Calculated properties

Q: What does binary-encounter-Bethe (BEB) theory on G0W0 levels//ωB97X-D3(BJ) give for gaseous WCl5(C2H4) (name: pentachloro(ethylene)tungsten) (remark: not checked against measurements)?
A: The σ_ion (total, electron impact, 70 eV) is 28.0 Å², the σ_ion (total, electron impact, 100 eV) is 26.8 Å², the σ_ion (total, electron impact, 200 eV) is 20.7 Å², the σ_ion (total, electron impact, 500 eV) is 11.9 Å² and the σ_ion (total, electron impact, 1000 eV) is 7.14 Å².

Task: estimate the rev-vdW-DF2 result for H2O adsorbed on C2H5-precovered Ru(0001) with 5.9 C2H5 per nm² (A = 1.02 nm²) (remark: this method missed its lab check on clean surfaces).
Answer: chemisorption or physisorption energy (negative if bound) -0.20 eV